Simulation summary

Within r²SCAN shifted to the HSE06 gap, Cs₂Ti(IO₃)₆ [R3̄] is found to have a photon energy at which the direct absorption coefficient reaches 1 μm⁻¹ of 4.19 eV, a theoretical absorption threshold measured from the band-gap energy of 0.14 eV, a photon energy at which the direct absorption coefficient reaches 10 μm⁻¹ of 4.25 eV, an α at 589 nm (direct transitions only) of 0.00 per μm and a maximum theoretical PV efficiency for a 0.5-micrometer-thick absorber (direct absorption only) of 0.0 %.
CsK(H₆TeO₆)(SO₄) [P2₁/c] was studied in r²SCAN shifted to the HSE06 gap, where its photon energy at which the direct absorption coefficient reaches 1 μm⁻¹ equals 5.88 eV, its theoretical absorption threshold measured from the band-gap energy equals 0.32 eV, its photon energy at which the direct absorption coefficient reaches 10 μm⁻¹ equals 7.13 eV, its α at 589 nm (direct transitions only) equals 0.00 per μm and its maximum theoretical PV efficiency for a 0.5-micrometer-thick absorber (direct absorption only) equals 0.0 %.
Mg3V2Si4O14 [C2/c] was studied in r²SCAN+U shifted to the HSE06 gap, where its photon energy at which the direct absorption coefficient reaches 1 μm⁻¹ equals 3.26 eV, its theoretical absorption threshold measured from the band-gap energy equals 0.21 eV, its photon energy at which the direct absorption coefficient reaches 10 μm⁻¹ equals 3.31 eV, its α at 589 nm (direct transitions only) equals 0.00 per μm and its maximum theoretical PV efficiency for a 0.5-micrometer-thick absorber (direct absorption only) equals 2.4 %.
Within r²SCAN+rVV10 shifted to the HSE06 gap, RbHCl₂ [R3̄m] is found to have a photon energy at which the direct absorption coefficient reaches 1 μm⁻¹ of 6.63 eV, a theoretical absorption threshold measured from the band-gap energy of 0.08 eV, a photon energy at which the direct absorption coefficient reaches 10 μm⁻¹ of 7.90 eV, an α at 589 nm (direct transitions only) of 0.00 per μm and a maximum theoretical PV efficiency for a 0.5-micrometer-thick absorber (direct absorption only) of 0.0 %.
Within r²SCAN shifted to the HSE06 gap, aluminum antimonate (AlSbO₄) [Pnc2] is found to have a photon energy at which the direct absorption coefficient reaches 1 μm⁻¹ of 4.25 eV, a theoretical absorption threshold measured from the band-gap energy of 0.28 eV, a photon energy at which the direct absorption coefficient reaches 10 μm⁻¹ of 5.79 eV, an α at 589 nm (direct transitions only) of 0.00 per μm and a maximum theoretical PV efficiency for a 0.5-micrometer-thick absorber (direct absorption only) of 0.0 %.
Within r²SCAN+rVV10 shifted to the HSE06 gap, C₁₃H₁₂O₅ [P2₁] is found to have a photon energy at which the direct absorption coefficient reaches 1 μm⁻¹ of 4.47 eV, a theoretical absorption threshold measured from the band-gap energy of 0.18 eV, a photon energy at which the direct absorption coefficient reaches 10 μm⁻¹ of 5.36 eV, an α at 589 nm (direct transitions only) of 0.00 per μm and a maximum theoretical PV efficiency for a 0.5-micrometer-thick absorber (direct absorption only) of 0.0 %.
Fr₂NbOCl₅ [I4mm] was studied in r²SCAN+rVV10 shifted to the HSE06 gap, where its photon energy at which the direct absorption coefficient reaches 1 μm⁻¹ equals 3.63 eV, its theoretical absorption threshold measured from the band-gap energy equals 0.28 eV, its photon energy at which the direct absorption coefficient reaches 10 μm⁻¹ equals 4.24 eV, its α at 589 nm (direct transitions only) equals 0.00 per μm and its maximum theoretical PV efficiency for a 0.5-micrometer-thick absorber (direct absorption only) equals 0.6 %.
AcCO [C2/m] was studied in r²SCAN shifted to the HSE06 gap, where its photon energy at which the direct absorption coefficient reaches 1 μm⁻¹ equals 4.98 eV, its theoretical absorption threshold measured from the band-gap energy equals 0.38 eV, its photon energy at which the direct absorption coefficient reaches 10 μm⁻¹ equals 5.31 eV, its α at 589 nm (direct transitions only) equals 0.00 per μm and its maximum theoretical PV efficiency for a 0.5-micrometer-thick absorber (direct absorption only) equals 0.0 %.
Within r²SCAN+U+rVV10 shifted to the HSE06 gap, ordered Na₀.₅Li₀.₅FeCl₄ [I4̄m2] is found to have a photon energy at which the direct absorption coefficient reaches 1 μm⁻¹ of 3.63 eV, a theoretical absorption threshold measured from the band-gap energy of 0.05 eV, a photon energy at which the direct absorption coefficient reaches 10 μm⁻¹ of 3.68 eV, an α at 589 nm (direct transitions only) of 0.00 per μm and a maximum theoretical PV efficiency for a 0.5-micrometer-thick absorber (direct absorption only) of 0.8 %.
Within r²SCAN shifted to the HSE06 gap, calcium hexaaluminate (CaAl₁₂O₁₉) [P6₃mc] is found to have a photon energy at which the direct absorption coefficient reaches 1 μm⁻¹ of 6.95 eV, a theoretical absorption threshold measured from the band-gap energy of 0.56 eV, a photon energy at which the direct absorption coefficient reaches 10 μm⁻¹ of 7.61 eV, an α at 589 nm (direct transitions only) of 0.00 per μm and a maximum theoretical PV efficiency for a 0.5-micrometer-thick absorber (direct absorption only) of 0.0 %.
YSeI [Pmmn] was studied in r²SCAN+rVV10 shifted to the HSE06 gap, where its photon energy at which the direct absorption coefficient reaches 1 μm⁻¹ equals 3.52 eV, its theoretical absorption threshold measured from the band-gap energy equals 0.46 eV, its photon energy at which the direct absorption coefficient reaches 10 μm⁻¹ equals 3.68 eV, its α at 589 nm (direct transitions only) equals 0.00 per μm and its maximum theoretical PV efficiency for a 0.5-micrometer-thick absorber (direct absorption only) equals 1.3 %.
Within r²SCAN+U shifted to the HSE06 gap, barium nickel cobalt fluoride (BaNiCo₂F₈) [P1̄] is found to have a photon energy at which the direct absorption coefficient reaches 1 μm⁻¹ of 4.94 eV, a theoretical absorption threshold measured from the band-gap energy of 0.11 eV, a photon energy at which the direct absorption coefficient reaches 10 μm⁻¹ of 6.01 eV, an α at 589 nm (direct transitions only) of 0.00 per μm and a maximum theoretical PV efficiency for a 0.5-micrometer-thick absorber (direct absorption only) of 0.0 %.
Y4Ti3O12 [P-1] was studied in r²SCAN shifted to the HSE06 gap, where its photon energy at which the direct absorption coefficient reaches 1 μm⁻¹ equals 4.71 eV, its theoretical absorption threshold measured from the band-gap energy equals 0.24 eV, its photon energy at which the direct absorption coefficient reaches 10 μm⁻¹ equals 5.29 eV, its α at 589 nm (direct transitions only) equals 0.00 per μm and its maximum theoretical PV efficiency for a 0.5-micrometer-thick absorber (direct absorption only) equals 0.0 %.
C12H15Cl2CoN4O [P-1] was studied in r²SCAN+rVV10 shifted to the HSE06 gap, where its photon energy at which the direct absorption coefficient reaches 1 μm⁻¹ equals 4.06 eV, its theoretical absorption threshold measured from the band-gap energy equals 0.01 eV, its photon energy at which the direct absorption coefficient reaches 10 μm⁻¹ equals 4.12 eV, its α at 589 nm (direct transitions only) equals 0.00 per μm and its maximum theoretical PV efficiency for a 0.5-micrometer-thick absorber (direct absorption only) equals 0.0 %.
C₁₀H₈Cl₂CuN₂ [P1̄] was studied in r²SCAN+rVV10 shifted to the HSE06 gap, where its photon energy at which the direct absorption coefficient reaches 1 μm⁻¹ equals 3.84 eV, its theoretical absorption threshold measured from the band-gap energy equals 0.57 eV, its photon energy at which the direct absorption coefficient reaches 10 μm⁻¹ equals 4.54 eV, its α at 589 nm (direct transitions only) equals 0.00 per μm and its maximum theoretical PV efficiency for a 0.5-micrometer-thick absorber (direct absorption only) equals 0.5 %.
CuAlGeS4 [I-4] was studied in r²SCAN shifted to the HSE06 gap, where its photon energy at which the direct absorption coefficient reaches 1 μm⁻¹ equals 3.22 eV, its theoretical absorption threshold measured from the band-gap energy equals 0.25 eV, its photon energy at which the direct absorption coefficient reaches 10 μm⁻¹ equals 3.39 eV, its α at 589 nm (direct transitions only) equals 0.00 per μm and its maximum theoretical PV efficiency for a 0.5-micrometer-thick absorber (direct absorption only) equals 2.5 %.
Sc2O2Se [Fddd] was studied in r²SCAN shifted to the HSE06 gap, where its photon energy at which the direct absorption coefficient reaches 1 μm⁻¹ equals 3.55 eV, its theoretical absorption threshold measured from the band-gap energy equals 0.59 eV, its photon energy at which the direct absorption coefficient reaches 10 μm⁻¹ equals 3.86 eV, its α at 589 nm (direct transitions only) equals 0.00 per μm and its maximum theoretical PV efficiency for a 0.5-micrometer-thick absorber (direct absorption only) equals 1.2 %.
C11H14N2O2 [C2/c] was studied in r²SCAN+rVV10 shifted to the HSE06 gap, where its photon energy at which the direct absorption coefficient reaches 1 μm⁻¹ equals 5.29 eV, its theoretical absorption threshold measured from the band-gap energy equals 0.07 eV, its photon energy at which the direct absorption coefficient reaches 10 μm⁻¹ equals 5.34 eV, its α at 589 nm (direct transitions only) equals 0.00 per μm and its maximum theoretical PV efficiency for a 0.5-micrometer-thick absorber (direct absorption only) equals 0.0 %.
Within r²SCAN+U shifted to the HSE06 gap, chromium tungsten oxide (Cr₂W₃O₁₂) [R3̄] is found to have a photon energy at which the direct absorption coefficient reaches 1 μm⁻¹ of 4.75 eV, a theoretical absorption threshold measured from the band-gap energy of 0.02 eV, a photon energy at which the direct absorption coefficient reaches 10 μm⁻¹ of 5.01 eV, an α at 589 nm (direct transitions only) of 0.00 per μm and a maximum theoretical PV efficiency for a 0.5-micrometer-thick absorber (direct absorption only) of 0.0 %.
Ca7H12At2 [P-6] was studied in r²SCAN shifted to the HSE06 gap, where its photon energy at which the direct absorption coefficient reaches 1 μm⁻¹ equals 4.39 eV, its theoretical absorption threshold measured from the band-gap energy equals 0.63 eV, its photon energy at which the direct absorption coefficient reaches 10 μm⁻¹ equals 4.60 eV, its α at 589 nm (direct transitions only) equals 0.00 per μm and its maximum theoretical PV efficiency for a 0.5-micrometer-thick absorber (direct absorption only) equals 0.0 %.
huntite-type ytterbium aluminum borate was studied in r²SCAN shifted to the HSE06 gap, where its photon energy at which the direct absorption coefficient reaches 1 μm⁻¹ equals 3.98 eV, its theoretical absorption threshold measured from the band-gap energy equals 0.02 eV, its photon energy at which the direct absorption coefficient reaches 10 μm⁻¹ equals 4.03 eV, its α at 589 nm (direct transitions only) equals 0.00 per μm and its maximum theoretical PV efficiency for a 0.5-micrometer-thick absorber (direct absorption only) equals 0.0 %.
strontium chromium fluoride (Sr₅Cr₃F₁₉) [P1] was studied in r²SCAN+U shifted to the HSE06 gap, where its photon energy at which the direct absorption coefficient reaches 1 μm⁻¹ equals 6.07 eV, its theoretical absorption threshold measured from the band-gap energy equals 1.42 eV, its photon energy at which the direct absorption coefficient reaches 10 μm⁻¹ equals 8.13 eV, its α at 589 nm (direct transitions only) equals 0.00 per μm and its maximum theoretical PV efficiency for a 0.5-micrometer-thick absorber (direct absorption only) equals 0.0 %.
Sn2BrCl3 [C2/m] was studied in r²SCAN+rVV10 shifted to the HSE06 gap, where its photon energy at which the direct absorption coefficient reaches 1 μm⁻¹ equals 3.55 eV, its theoretical absorption threshold measured from the band-gap energy equals 0.28 eV, its photon energy at which the direct absorption coefficient reaches 10 μm⁻¹ equals 4.28 eV, its α at 589 nm (direct transitions only) equals 0.00 per μm and its maximum theoretical PV efficiency for a 0.5-micrometer-thick absorber (direct absorption only) equals 1.0 %.
Li₃VO₄·8H₂O [P1] was studied in r²SCAN+rVV10 shifted to the HSE06 gap, where its photon energy at which the direct absorption coefficient reaches 1 μm⁻¹ equals 5.78 eV, its theoretical absorption threshold measured from the band-gap energy equals 0.01 eV, its photon energy at which the direct absorption coefficient reaches 10 μm⁻¹ equals 5.79 eV, its α at 589 nm (direct transitions only) equals 0.00 per μm and its maximum theoretical PV efficiency for a 0.5-micrometer-thick absorber (direct absorption only) equals 0.0 %.